Calculated properties

Compound	Functional	Remark	Migration barrier of the pair of substitutional Al and a vacancy on Mo sites (along [1-10]) [eV]	Migration barrier of the Al interstitial or interstitialcy (along [1-10]) [eV]
Al diffusion along the Σ19 (116)[1-10] symmetric tilt grain boundary in bcc Mo	r²SCAN	this method missed its lab check	1.44	1.21